DFT results

With transition-state theory on optB88-vdW//r2SCAN+rVV10, we obtain for the reaction [C2H6N]* + Ru(tmm)(CO)3 → [C2H6N]Ru(tmm)(CO)2* + CO (Ru(tmm)(CO)3 = tricarbonyl(trimethylenemethane)ruthenium) at a full inhibitor layer of bis(dimethylamino)dimethylsilane (bound by SiMe2(NMe2)2 → SiC4H12N* + C2H6N*; 1.1 per nm²) on bare TiN(100) (1.78 nm² cell, gas at 10 Pa) (remark: not checked against measurements; its electronic state is in doubt; other bonds change too; with estimated vibrations) a log10 of the net rate per site in s⁻¹, ignoring competing reactions (150 °C) of -17.9, a log10 of the net rate per site in s⁻¹, ignoring competing reactions (250 °C) of -14.4 and a log10 of the net rate per site in s⁻¹, ignoring competing reactions (350 °C) of -12.0.
Calculations on the reaction O-H* + Ru(dmpd)2 → O-Ru(dmpd)* + Hdmpd (Ru(dmpd)2 = bis(2,4-dimethylpentadienyl)ruthenium) at a full inhibitor layer of (dimethylamino)trimethylsilane (bound by SiMe3(NMe2) + H* → SiC3H9* + C2H7N; 2.8 per nm²), less one molecule per cell, on amorphous SiO2 film surface with an areal OH density of 4.1/nm² (surface cell area 1.45 nm², p = 10 Pa) with transition-state theory on optB88-vdW//r2SCAN+rVV10 (remark: not checked against measurements; one patch of a glass that a learned potential made; the slab has a lower form; with estimated vibrations) yield a log10 of the net rate per site in s⁻¹, ignoring competing reactions (150 °C) of -5.0, a log10 of the net rate per site in s⁻¹, ignoring competing reactions (250 °C) of -4.3 and a log10 of the net rate per site in s⁻¹, ignoring competing reactions (350 °C) of -3.8.
With transition-state theory on rev-vdW-DF2//r2SCAN+rVV10, we obtain for the reaction HfCl4 → HfCl3* + Cl* at a full inhibitor layer of 1-hexyne (bound by BuCCH → C6H9* + ½ H2; 5.4 per nm²) on clean (110) surface of tungsten (surface cell area 1.48 nm², p = 10 Pa) (remark: not checked against measurements; from a constrained structure, not a true saddle; other bonds change too; the inhibitors move aside, over an unknown barrier; the product can fall back, so it assumes a further step that takes 1 s; the top may be a constrained point on the way into the layer; with estimated vibrations) a log10 of the net rate per site in s⁻¹, ignoring competing reactions (150 °C) of -30.6, a log10 of the net rate per site in s⁻¹, ignoring competing reactions (250 °C) of -27.4 and a log10 of the net rate per site in s⁻¹, ignoring competing reactions (350 °C) of -25.2.
Calculations on the reaction O-H* + Hf(NEtMe)4 → O-Hf(NEtMe)3* + HNEtMe (Hf(NEtMe)4 = tetrakis(ethylmethylamido)hafnium) on amorphous Si2N2O with 1.7 NH2, 3.4 OH and 3.4 NH per nm² (1.18 nm² cell, gas at 10 Pa) with transition-state theory on rev-vdW-DF2//r2SCAN+rVV10 (remark: this method missed its lab check on sticking probabilities; an upper limit; crowded by its periodic images; its edge-sharing tetrahedra may be unusually reactive; no saddle was found; one patch of a glass that a learned potential made; the slab has a lower form) yield a log10 of the net rate per site in s⁻¹, ignoring competing reactions (150 °C) of 4.1, a log10 of the net rate per site in s⁻¹, ignoring competing reactions (250 °C) of 4.1, a log10 of the net rate per site in s⁻¹, ignoring competing reactions (350 °C) of 4.0 and a log10 of the net rate per site in s⁻¹, ignoring competing reactions (450 °C) of 4.0.
With transition-state theory on HSE06-D3(BJ)//r2SCAN+rVV10, we obtain for the reaction AcOH → OAc* + H* (by O-H scission, opening one of the surface's Si-N bonds; AcOH = acetic acid) on amorphous Si3N4 with 4.3 NH2 and 4.3 NH per nm² (1.16 nm² cell, gas at 10 Pa) (remark: r2SCAN+rVV10 missed its lab check on sticking probabilities; its edge-sharing tetrahedra may be unusually reactive; one patch of a glass that a learned potential made; the product can fall back, so it assumes a further step that takes 1 s; the slab has a lower form; with estimated vibrations) a log10 of the net rate per site in s⁻¹, ignoring competing reactions (150 °C) of -0.4, a log10 of the net rate per site in s⁻¹, ignoring competing reactions (250 °C) of -3.0, a log10 of the net rate per site in s⁻¹, ignoring competing reactions (350 °C) of -4.8 and a log10 of the net rate per site in s⁻¹, ignoring competing reactions (450 °C) of -6.0.
With transition-state theory on rev-vdW-DF2//r2SCAN+rVV10, we obtain for the reaction OH* + PhCOOH → C7H5O2* + H2O (PhCOOH = benzoic acid) on amorphous HfO2 film surface with an areal OH density of 6.7/nm² (surface cell area 1.19 nm², p = 10 Pa) (remark: this method missed its lab check on sticking probabilities; no saddle was found; one patch of a glass that a learned potential made; other bonds change too; the product can fall back, so it assumes a further step that takes 1 s; with estimated vibrations) a log10 of the net rate per site in s⁻¹, ignoring competing reactions (150 °C) of -0.9, a log10 of the net rate per site in s⁻¹, ignoring competing reactions (250 °C) of -0.2, a log10 of the net rate per site in s⁻¹, ignoring competing reactions (350 °C) of 0.1 and a log10 of the net rate per site in s⁻¹, ignoring competing reactions (450 °C) of 0.3.
With transition-state theory on optB88-vdW//r2SCAN+rVV10, we obtain for the reaction Ru(EtCp)(dmpd) → C14H19Ru* + H* (by C-H scission; Ru(EtCp)(dmpd) = (2,4-dimethylpentadienyl)(ethylcyclopentadienyl)ruthenium) at a full inhibitor layer of acetic acid (bound by AcOH → C2H3O2* + ½ H2; 7.6 per nm²) on bare Ru(0001) (1.57 nm² cell, gas at 10 Pa) (remark: not checked against measurements; from a constrained structure, not a true saddle; the final products' energy is unknown; the inhibitors move aside, over an unknown barrier; with estimated vibrations) a log10 of the net rate per site in s⁻¹, ignoring competing reactions (150 °C) of -38.9, a log10 of the net rate per site in s⁻¹, ignoring competing reactions (250 °C) of -31.7 and a log10 of the net rate per site in s⁻¹, ignoring competing reactions (350 °C) of -26.8.
Calculations on the reaction Ru(EtCp)2 → C14H17Ru* + H* (by C-H scission; Ru(EtCp)2 = bis(ethylcyclopentadienyl)ruthenium) at a full inhibitor layer of benzenethiol (bound by PhSH → C6H5S* + ½ H2; 5.4 per nm²), less one molecule per cell, on clean (111) surface of copper (surface cell area 1.48 nm², p = 10 Pa) with transition-state theory on r2SCAN+rVV10 (remark: not checked against measurements; an unconfirmed saddle; assumes that the H is carried off; the inhibitors move aside, over an unknown barrier; with estimated vibrations) yield a log10 of the net rate per site in s⁻¹, ignoring competing reactions (150 °C) of -24.1, a log10 of the net rate per site in s⁻¹, ignoring competing reactions (250 °C) of -19.6 and a log10 of the net rate per site in s⁻¹, ignoring competing reactions (350 °C) of -16.5.